Calculations on Ge2SiCN4O2 (P1) with HSE (remark: doubtful: it includes the strain energy of another functional's geometry) yield an E_mix (ref. GeSiN2O and GeCN2O, both Cc) of 29.93 meV per atom.